Calculated properties

crystal, functional, remark, result
Ag(111) on MoN(10−10) (δ-MoN structure), r2SCAN+rVV10, -, work of separation 1.49 J/m²; work of adhesion (at most twice the metal's surface energy) 1.49 J/m²; contact angle 78.4 degrees; spacing 2.04 Å
P-3m1 Co2AlSi2 (0001)/P6_3mc CdSe (11-20), r2SCAN+rVV10, this method failed a lab check: work of separation, work of separation 0.882 J/m²
R3m RbIO3 (11-20)/P-3m1 MgBr2 (0001), r2SCAN+rVV10, -, work of separation 0.172 J/m²; shortest distance across 3.07 Å; interface dipole 0.166 eV
I4/mmm Mn2Au (001)/Pmn2_1 Ag3PS4 (110), r2SCAN+rVV10, this method failed a lab check: work of separation, work of separation 2.62 J/m²
P-4m2 Si3Ge (112) [diamond structure (110)]/Fm-3m CeO2 (110), r2SCAN+rVV10, -, work of separation 2.53 J/m²; shortest distance across 1.65 Å; interface dipole 1.60 eV
Pm-3m YbIn (111)/P6_3/mmc Ti2AlC (0001), r2SCAN+rVV10, -, work of separation 2.95 J/m²; shortest distance across 2.92 Å; contact potential -0.530 eV
Ia-3 Mg3P2(110) on Pm-3m BaSnO3(110), r2SCAN+rVV10, -, work of separation 1.97 J/m²; shortest distance across 1.95 Å; interface dipole 0.590 eV
Pnma CaZrO3 (010)/F-43m ZnS (110), r2SCAN+rVV10, -, work of separation 1.06 J/m²; shortest distance across 2.02 Å; interface dipole -1.39 eV
Pm-3m HfRu(110) on Fd-3m Ge(110), r2SCAN+rVV10, this method failed a lab check: work of separation, work of separation 3.31 J/m²
P-6m2 TaN (11-20)/Cm AlGa3N4 (010) [wurtzite (11-20)], r2SCAN+rVV10, this method failed a lab check: work of separation, work of separation 2.95 J/m²
Pca2_1 HfO2 (100)/I4/mmm Ba4Sb2O (001), r2SCAN+rVV10, -, work of separation 0.933 J/m²; shortest distance across 2.70 Å; interface dipole 1.38 eV
C2/m ZnV2O6 (001)/R-3m SrCN2 (01-12), r2SCAN+rVV10, -, work of separation 0.758 J/m²; shortest distance across 2.06 Å; interface dipole 1.79 eV
Fm-3m KF (100)/Cmcm Ta3N5 (110), r2SCAN+rVV10, -, work of separation 0.715 J/m²; shortest distance across 2.08 Å; interface dipole -2.65 eV
Fd-3m Lu2Sn2O7 (110)/Fm-3m Xe (110), r2SCAN+rVV10, -, work of separation 0.153 J/m²; shortest distance across 3.33 Å; interface dipole 0.241 eV
P-3m1 SrZn2As2 (10-11)/F-43m GaAs (110), r2SCAN+rVV10, -, work of separation 0.461 J/m²; shortest distance across 2.50 Å; interface dipole -0.574 eV
"P4/nmm ZrSiS (001)/Pnma SrRuO3 (010), coincidence cell 2", r2SCAN+rVV10, -, work of separation 0.813 J/m²; shortest distance across 2.41 Å; contact potential 0.0521 eV
Fm-3m Pd (100)/P-6m2 TaN (10-10), r2SCAN+rVV10, -, work of separation 2.61 J/m²; shortest distance across 2.04 Å; contact potential -0.249 eV
Ia-3 La2O3 (110)/F-43m GaAs (110), r2SCAN+rVV10, -, work of separation 1.34 J/m²; shortest distance across 1.90 Å; interface dipole -2.96 eV
Fd-3m ZnGa2O4 (100)/I-42d ZnSiAs2 (101), r2SCAN+rVV10, -, work of separation 1.10 J/m²; shortest distance across 1.71 Å; interface dipole 0.947 eV
"Pm-3m MgAu (110)/P6_3/mmc Ru (0001), coincidence cell 2", r2SCAN+rVV10, -, work of separation 3.06 J/m²; shortest distance across 2.64 Å; contact potential -0.973 eV
P-3m1 Ti2O (01-11)/P6_3/m Ba4Ta2O9 (0001), r2SCAN+rVV10, this method failed a lab check: work of separation, work of separation 0.682 J/m²
"P4_2/mnm ZnF2 (110)/Fd-3m Ge (110), coincidence cell 2", r2SCAN+rVV10, -, work of separation 1.09 J/m²; shortest distance across 1.92 Å; interface dipole 0.794 eV
P213 PtAl(100) on Fm-3m TiN(100), r2SCAN+rVV10, -, work of separation 1.59 J/m²; shortest distance across 2.06 Å; contact potential 1.72 eV
P4/mmm TiAl (101)/F-43m BN (110), r2SCAN+rVV10, this method failed a lab check: work of separation, work of separation 2.61 J/m²